CuCoSnSe₄ in Imma by AM05 (remark: doubtful: it includes the strain energy of another functional's geometry) -> formation energy -0.29 eV per atom
Ca₃PdGa₃Sn₂ in P6̄2m by PET-MAD-S 1.6 (machine-learned potential) -> formation energy -0.63 eV per atom
BaMn₃O₄ in Cmmm by DFT (PBEsol) -> formation energy -1.67 eV per atom
Mg₂Ge₃ZnO₆ in Pm by r2SCAN+rVV10 -> formation energy -1.74 eV per atom
MnCo₂Al₃ in P4/mmm by vdW-DF-cx (remark: doubtful: it includes the strain energy of another functional's geometry) -> formation energy -0.49 eV per atom
Hf2Ti2Hg2AlGa in Pmm2 by SevenNet-0 (machine-learned potential) -> formation energy -0.31 eV per atom
Sn3S2Se2Te2 in P3m1 by rev-vdW-DF2 -> formation energy -0.27 eV per atom
MgTi₃Ir₂NiIn₂ in Amm2 by DFT (r2SCAN) -> formation energy -0.51 eV per atom
AgGaTe2 in P3m1 by MACE-MPA-0 (machine-learned potential) -> formation energy -0.14 eV per atom; vs expt.: AgGaTe2 (I-42d): formation enthalpy -140.2 kJ/mol, or -0.3633 eV/atom
NdBi₂O₄Cl in P4/mmm by DFT (PBEsol) -> formation energy -2.07 eV per atom
Hf₃Fe₄Al in R3̄m by MACE-MPA-0 (machine-learned potential) -> formation energy -0.33 eV per atom
ordered In₀.₅Al₀.₅Te in R3̄m by DFT (r2SCAN) -> formation energy -0.35 eV per atom
CdMnSe₂ in R3m by DFT (PBEsol) (remark: not the ground state) -> formation energy -0.38 eV per atom
BaSr2MgTe4 in Imma by SevenNet-l3i5 (machine-learned potential) -> formation energy -1.47 eV per atom
MgSn3S2Se2 in R-3m by DFT (PBEsol) -> formation energy -0.65 eV per atom
TaMoN in P4/nmm by DFT (r2SCAN) -> formation energy -0.89 eV per atom
Hf4Pd4BiSb3 in Fmm2 by rVV10 -> formation energy -0.40 eV per atom
V₅MnFe₄ in P4/mmm by rVV10 -> formation energy -0.18 eV per atom
Ir₈AgAu in P2/m by PET-OMat-S (machine-learned potential) -> formation energy 0.13 eV per atom
NbAl2Co in I4/mmm, spins ferromagnetic by DFT (PBEsol) -> formation energy -0.12 eV per atom
CsRbBr₂F₄ in R3̄m by DFT (r2SCAN) -> formation energy -1.94 eV per atom
NbCoGa in P6̄2m by DFT (r2SCAN) (remark: doubtful: it includes the strain energy of another functional's geometry) -> formation energy -0.28 eV per atom
HoNi₄Zn₄Al₄ in I4/mmm by DFT (PBE) -> formation energy -0.45 eV per atom
AuAlO₂ in R3m by RPA@r2SCAN (remark: doubtful: it includes the strain energy of another functional's geometry) -> formation energy -1.47 eV per atom
In3AsSb2 in P-3m1, P-3m1 order with 17% unlike pairs by DFT (PBEsol) -> formation energy -0.01 eV per atom
MgHg₂Zn₂S₅ in C222₁ by DFT-LDA (remark: doubtful: it includes the strain energy of another functional's geometry) -> formation energy -0.73 eV per atom
AuCo₂InSn₄ in P3̄m1 by MACE-MPA-0 (machine-learned potential) -> formation energy -0.08 eV per atom
Y₄CoRhPd in P2/m by DFT-LDA (remark: doubtful: it includes the strain energy of another functional's geometry) -> formation energy -0.51 eV per atom
C₃₂H₃₄N₂O₂S₂ in P1̄ by rVV10 (remark: doubtful: the cell isn't fully relaxed) -> formation energy -0.17 eV per atom
Ba2TlNbO6 in Fm-3m by rev-vdW-DF2 (remark: doubtful: it includes the strain energy of another functional's geometry) -> formation energy -2.52 eV per atom
Y₃Co₂In₄ in P6̄ by AM05 (remark: doubtful: it includes the strain energy of another functional's geometry) -> formation energy -0.39 eV per atom
HfFe₂In in P4/mmm by MACE-MPA-0 (machine-learned potential) -> formation energy -0.03 eV per atom